Q: What does DFT-r2SCAN give for Sr$_{2}$InTaO$_{6}$ (space group Fm$\bar{3}$m, #225)?
A: The highest nuclear quadrupole resonance frequency of oxygen is 0.438 MHz.